Simulation summary

crystal; space group; functional; result
C14 Cr2Ti; P63/mmc; r2SCAN; "elastic constant (C11) 333 GPa; elastic constant (C12) 149 GPa; elastic constant (C13) 158 GPa; elastic constant (C33) 308 GPa; elastic constant (C44) 58.1 GPa"
Pa2SrSe5; I4/mcm; r2SCAN+rVV10; "states at the Fermi level per eV per atom of its element (Sr 4d) 0.042; states at the Fermi level per eV per atom of its element (Pa 6d) 0.15; states at the Fermi level per eV per atom of its element (Pa 5f) 1.36; states at the Fermi level per eV per atom of its element (Se 4p) 0.034"
Ni2PdPt; Pmmm; r2SCAN; formation energy -0.05 eV/atom
HfMg2O4; Fd-3m; r2SCAN; "shear modulus 71.0 GPa; Young's modulus 185 GPa; Poisson ratio 0.30; density 6.07 g/cm³; hydrostatic bulk modulus 157 GPa; universal anisotropy index 0.65"